Simulation summary

Mg3Au, (0001) thin film, about 8 Å thick | LDA+SOC | electronic density of states near the Fermi level (within about 0.2 eV) 0.393 states/eV per atom
CrAs in Pnma, (100) surface, 5.6 Å film | LDA (remark: doubtful: the cells may differ in a second way, such as a distortion that only some of them made, so their differences needn't come from the stated change) | electronic density of states near the Fermi level (within about 0.2 eV) 0.891 states/eV per atom | spin polarization near the Fermi level 31.58 % | highest spin moment of any atom 3.153 Bohr magnetons